Q: What does HSE06-D3(BJ)//r2SCAN+rVV10 give for the etch step (*O)Si(CH3)3 + HF(g) + MeOH(g) → (*O)SiF(CH3)2 + CH3OH(g) + CH4(g) (HF replacing CH3, with MeOH as the proton's relay) on methyl-capped low-cristobalite SiO$_2$(101) with 2.4 trimethylsiloxyl groups and 2.4 OH per nm² (lateral cell area of 1.63 nm²) (remark: not checked against measurements; a better way to the gas may need less)?
A: The desorption energy of both gaseous products is 0.91 eV.